First-principles data

[GGA-PBEsol] PdNi (P-3m1), -2% biaxial strain in the (0001) plane: strain along the (0001) plane normal = 2.015 %
[PBE+D3(BJ)] CdI2-type MgBr2 (P-3m1), -0.5% biaxial strain in the (0001) plane: strain along the (0001) plane normal = 0.293 %
[GGA-PBE] Al2Ga3InN6 (P3m1, no. 156), ε_biax = +0.75% in the (0001) plane: strain along the (0001) plane normal = -0.370 %
[r²SCAN] In3STe2 (P-3m1, no. 164), ε_biax = -0.75% in the (0001) plane: strain along the (0001) plane normal = 0.948 %
[GGA-PBE] Ge3Sn2 (R-3m, no. 166), ε_biax = -0.8% in the (0001) plane: strain along the (0001) plane normal = 0.365 %
[r²SCAN] NiAs-type titanium arsenide, ε_biax = +0.8% in the (0001) plane: strain along the (0001) plane normal = -0.744 %
[LDA] PtCuSn2 (P-3m1), +2% biaxial strain in the (0001) plane: strain along the (0001) plane normal = -1.585 %
[PBE+D3(BJ)] Se8SiSn3 (P-3m1, no. 164), ε_biax = -1.5% in the (0001) plane: strain along the (0001) plane normal = 1.384 %
[GGA-PBEsol] AlBN2 (P3m1, no. 156), ε_biax = -2% in the (0001) plane: strain along the (0001) plane normal = 0.590 %
[GGA-PBE] CFKO3Sr (P-6m2, no. 187), ε_biax = -1% in the (0001) plane: strain along the (0001) plane normal = 0.394 %
[GGA-PBE] PbB2GeO6 (R-3), -1.5% biaxial strain in the (0001) plane: strain along the (0001) plane normal = 1.888 %
[GGA-PBEsol] ZrMoN2 (R-3m), +0.75% biaxial strain in the (0001) plane: strain along the (0001) plane normal = -0.820 %
[GGA-PBE] FeNi2O6Te (R3, no. 146), ε_biax = +2% in the (0001) plane (remark: not the ground state): strain along the (0001) plane normal = -1.930 %
[GGA-PBE] C2SiTaTi2 (P63mc, no. 186), ε_biax = +2.25% in the (0001) plane: strain along the (0001) plane normal = -1.885 %
[GGA-PBE] CuPt-ordered AlAs2Ga (R3m, no. 160), ε_biax = +1.2% in the (0001) plane: strain along the (0001) plane normal = -0.527 %
[GGA-PBEsol] TaN (tantalum nitride) (P-62m, no. 189), ε_biax = +3% in the (0001) plane: strain along the (0001) plane normal = -1.298 %
[PBE+D3(BJ)] MoS3TeW (P3m1, no. 156), ε_biax = -0.8% in the (0001) plane: strain along the (0001) plane normal = 0.291 %
[GGA-PBE] Al2NP (P3m1), +0.75% biaxial strain in the (0001) plane: strain along the (0001) plane normal = -0.369 %
[rev-vdW-DF2] GeGa2Te4 (R-3m), +2.4% biaxial strain in the (0001) plane: strain along the (0001) plane normal = -4.291 %
[r²SCAN] MoN6Ta5 (P-6m2, no. 187), ε_biax = -1.2% in the (0001) plane: strain along the (0001) plane normal = 0.525 %
[GGA-PBE] As3Ga4P (R3m, no. 160), ε_biax = -0.5% in the (0001) plane: strain along the (0001) plane normal = 0.212 %
[GGA-PBE] rhombohedral aluminum carbide, ε_biax = +1.5% in the (0001) plane: strain along the (0001) plane normal = -0.432 %
[PBE+D3(BJ)] In3GaTeSe3 (P3m1), -2.4% biaxial strain in the (0001) plane: strain along the (0001) plane normal = 1.402 %
[r2SCAN+rVV10] BiGeSb3Te7 (P3m1, no. 156), ε_biax = -0.75% in the (0001) plane: strain along the (0001) plane normal = 0.834 %